DFT results

Formula, Space group, Functional, Result
LiEuCu2P2, #164, r2SCAN, G-modulus 53 GPa; modulus of elasticity 131 GPa
rhenium hexafluoride, #87, r2SCAN, V/N 17.3 Å3/atom